Calculated properties

According to MACE-MPA-0 (machine-learned potential), MnFe₂PtNi₄ [P4/mmm] has a wavenumber of the lowest-lying optical phonon at the Brillouin zone centre (negative if imaginary) of 119.0 cm^-1.
At the PBEsol level, LiNbTe2 [P63/mmc] shows a wavenumber of the lowest-lying optical phonon at the Brillouin zone centre (negative if imaginary) of 36.43 cm^-1.
At the EAM (force field) level, Ti₂Co₃Al₂ [R3m] (remark: doubtful: it relaxed to a cell whose proportions differ from the given one's by over 8%) shows a wavenumber of the lowest-lying optical phonon at the Brillouin zone centre (negative if imaginary) of 54.47 cm^-1.
According to LDA, RhPdIn₂ [Fm3̄m] has a wavenumber of the lowest-lying optical phonon at the Brillouin zone centre (negative if imaginary) of 117.0 cm^-1.
According to MACE-MPA-0 (machine-learned potential), Mn₄CoGe [Cmmm] has a wavenumber of the lowest-lying optical phonon at the Brillouin zone centre (negative if imaginary) of 88.72 cm^-1.
According to PBEsol, Fe₃CuPtNi₇ [Pmmm] has a wavenumber of the lowest-lying optical phonon at the Brillouin zone centre (negative if imaginary) of 89.47 cm^-1.
At the PBEsol level, KAsH₄ [C2] shows a wavenumber of the lowest-lying optical phonon at the Brillouin zone centre (negative if imaginary) of 38.89 cm^-1, an average ε∞ of 4.322 and a long-wavelength index of refraction (isotropic average) of 2.079.
At the PBEsol level, Sr₂NiPt₃Si₄ [P4̄m2] shows a wavenumber of the lowest-lying optical phonon at the Brillouin zone centre (negative if imaginary) of 63.36 cm^-1.